Computed values

NiPt₃GeSi₃ [Pm]; MACE-MPA-0 (machine-learned potential); V/N: 14.9 Å^3/atom
PbO, two-dimensional crystal, fixed SnO cell; HSE06; theoretical energy band gap: 4.04 eV
TlCsBr₂ [P-3m1]; PBE; bulk modulus K: 13 GPa
TiZrSe₄, two-dimensional crystal, biaxial in-plane strain ε = +1%; PBEsol; strain energy per atom: 1.454 meV atom⁻¹; avg. in-plane σ2D (tension > 0): 0.822 N/m